Simulation summary

intermetallic YbHgSn (P6₃mc), (0001) plane strained biaxially by -2%; MACE-MPA-0 (machine-learned potential); energy relative to the unstrained cell 9.181 meV/atom; mean in-plane stress, positive in tension -2.909 GPa